Computed values

| crystal | space group | case | functional | work function [eV] | measured |
|---|---|---|---|---|---|
| SrCa | P4/mmm | (101) surface, 13.4 Å film | GGA-PBE | 2.68 | - |
| HfTiNbN3(110) | I4mm, no. 107 | 6.6 Å film | GGA-PBEsol | 2.68 | - |
| rock-salt TiN(001) | Fm-3m, no. 225 | 18.9 Å film | r²SCAN | 2.77 | TiN (Fm-3m): work function 4.7 eV |
| RuTi | - | (110) thin film, about 9 Å thick, with Ir for the outermost Ru | GGA-PBEsol | 4.62 | - |
| RhRu2 | P-3m1 | (10-11) surface, 11.0 Å film | GGA-PBE | 4.64 | - |
| NiGe | - | (001) film, about 12 Å thick, with Si for the outermost Ge | LDA | 4.58 | - |
| rammelsbergite (NiAs2) | Pnnm | (001) surface, 8.8 Å film | GGA-PBEsol | 4.87 | - |
| Ti2O | - | (10-10) thin film, about 10 Å thick, with Co for the outermost Ti | PBEsol+U | 3.33 | - |